First-principles data

Compound & Symmetry & System & Method & Remark & Result \\
\hline
the gas-phase dissociation Zn(OMe) → Zn + OCH3 & - & - & r2SCAN-D4//ωB97X-D3(BJ) & not checked against measurements & BDE at 0 K 1.22 eV \\
bare CoSi$_2$(111) slab whose topmost trilayer is Si–Co–Si & - & surface Co atom (bonded to 7 Si, and to I of the adsorbate; 0.4 Å below the adsorbate-free surface's top heavy atom) beside intact adsorbed HI, coverage 0.91 per nm² & PBEsol ΔSCF on r2SCAN+rVV10 geometries & its lab check passed, but had no case like this; at best metastable, as a reacted form is lower & Co 2p3/2 BE shift from the substrate signal -0.29 eV \\
Dy-substituted wurtzite AlN (16.7% cation-site substitution) & - & stress-free, one quasi-random Al40Dy8N48 cell, uniform polarization reversal through the layered hexagonal structure & r2SCAN & not checked against measurements & polarisation switching barrier 259.4 meV per formula unit; total energy change on polarization reversal with the dopant configuration frozen 5.6 meV per formula unit; P$_s$ along c (ΔP/2) 120.8 μC/cm² \\
Cu(111) (clean surface) & - & ordered monolayer of the phosphonic acid C10H6F17O3P (R-PO(OH)2 → RPO3H* + ½ H2, R = 1H,1H,2H,2H-perfluorodecyl), 2.6 molecules per nm², 1 per cell & rev-vdW-DF2 & - & number of gauche dihedrals in the tail chains 0 per cell; average number of bonds anchoring the adsorbate to the surface 4 per molecule; average distance from the adsorbate's O to the surface Cu atoms it is bonded to 2.24 Å \\
amorphous In-Zn oxide (In:Zn = 1:5) & - & Zn atom (bonded to 4 O at 1.92 to 2.02 Å), defect-free, quenched sample 1 & LAK on r2SCAN geometries & such values missed their lab check; a learned potential made the glass & ⁶⁷Zn NMR quadrupolar coupling parameter C_Q -17.6 MHz \\
the intermediate in the aqueous cleavage of the Si-O bond of Si(OH)3-OSi(OH)3 (a cluster model of SiO2) by OH⁻ with N(CH3)4⁺ & - & 3 further explicit waters, etchant at 1 mol/L, its parts already together, associative path; at this point: adduct & B3LYP-D4/C-PCM & - & d(Si–O) for the bond to the leaving group 1.662 Å \\
BHCl$_2$* → BHCl* + Cl* on Ni(111) & - & - & rev-vdW-DF2 & - & boron-chlorine distance in the activated complex (bond being broken) 2.08 Å; magnitude of the TS imaginary frequency with the slab atoms held fixed 116 cm^-1; transition-state net Bader charge of the adsorbate -0.45 e; zero-point vibrational energy correction to the forward reaction barrier -0.02 eV \\
reaction of Ni(CH$_2$CHCH$_2$)$_2$ with HCl to form Ni(CH$_2$CHCH$_2$)Cl and CH$_3$CHCH$_2$ in the gas phase & - & - & PBE0-D3(BJ)//ωB97X-D3(BJ) & the same calculation in ωB97M-V missed its lab check on transition metals' reaction enthalpies & reaction enthalpy ΔH$_r$ (298 K) -20.2 kJ mol⁻¹ \\
one Mg atom on free-standing single-layer h-BN from which one hexagonal ring of six atoms is removed & - & - & HSE06+rVV10 on r2SCAN+rVV10 geometries & the same calculation in r2SCAN+rVV10 missed its lab check & E$_{bind}$ at the most favourable binding site, free-atom reference, positive when bound 3.76 eV; ΔE at the most stable site, relative to an adatom on the defect-free sheet -3.59 eV \\
N3≡Ga• dangling bond near the SiO$_2$/GaN(1$\bar{1}$00) interface & - & 0.6 Å into the GaN from interface 1 & HSE06 & one site in one model & total spin magnetic moment (q = -1) 0.00 μB; shortest bond length of the Ga atom, to N, charge state -1 2.195 Å; net atomic charge on the Ga atom from IAO population analysis, charge state -1 0.28 e \\
IrIn2 & Fddd & r2SCAN structure, axes a < b < c & r2SCAN + Boltzmann transport with a constant mean free path & this method missed its lab check; the bands' parts of the mean Hall coefficient nearly cancel, so unequal scattering could change even its sign & low-field ordinary Hall constant at 295 K for a field applied along the a direction (positive if hole-like) -1.12 ×10⁻¹⁰ m³/C; low-field ordinary Hall constant at 295 K for a field applied along the b direction (positive if hole-like) 3.96 ×10⁻¹⁰ m³/C; ordinary weak-field Hall coefficient at 295 K with the field along the c axis (negative for electron-like carriers) 0.435 ×10⁻¹⁰ m³/C; direction-averaged ordinary low-field Hall coefficient R$_H$ at 295 K (negative for electrons) 1.09 ×10⁻¹⁰ m³/C \\
diamond-cubic Ge & Fd-3m & S on Ge's site next to interstitial O, at the measured lattice, charge 0, atom: Ge with 1 O at 1.77 Å, 1 S at 2.34 Å and 2 Ge at 2.42 to 2.46 Å, 1.8 Å from the defect & r2SCAN ΔSCF & such values missed their lab check; one k-point can split like atoms by about 0.3 eV; it made Ge-O's shifts about four times too small & Ge 2p core-level shift relative to the perfect crystal 0.86 eV \\
(3-aminopropyl)triethoxysilane adsorbed on hydroxylated monoclinic HfO2(-111), with 2.3 terminal OH and 2.3 bridging OH per nm² & - & coverage 0.76 per nm², intact & HSE06-D3//r2SCAN+rVV10 & not checked against measurements; partly dissociated, with a bond stretched by over 18%; a bond of the surface opens & adsorption energy, negative when adsorption is favourable -2.99 eV \\
the aqueous cleavage of the Si-Br bond of SiH2(SiH3)-Br (a cluster model of silicon after a halogen's etch) by HF & - & 3 further explicit waters, etchant at 1 mol/L, associative path & ωB97M-V/C-PCM//B3LYP-D4 & this method missed its lab check & reactant-complex free energy at 25 °C, referenced to the free reactants 29.2 kJ mol⁻¹; ΔG(INT) vs. separated reactants (adduct, 25 °C) 6.1 kJ mol⁻¹; ΔG of the product complex vs. separated reactants (25 °C) -13.5 kJ mol⁻¹ \\
amorphous mixed oxide of indium, gallium and zinc in the atomic proportions 5:1:3 & - & O atom (bonded to 1 In, 1 Ga and 2 Zn; 3.58 Å from the defect) at an O vacancy (charge 0; the missing O was bonded to 1 Ga and 2 Zn; nearest metals Ga at 1.6 Å, Zn at 1.7 Å, Zn at 1.8 Å, In at 3.0 Å and Ga at 3.4 Å) & HSE06 on r2SCAN geometries & such values missed their lab check; a learned potential made the glass & ¹⁷O C_Q -4.39 MHz \\
alpha-aluminium oxide & - & substitutional osmium on the aluminum site, net spin 3 μB at charge +2 and 2 μB at charge +1 & r2SCAN & this method missed its lab check & trap level E$_t$ − E$_v$ (2+/+) 1.68 eV; trap depth E$_c$ − E$_t$ (2+/+) 5.47 eV \\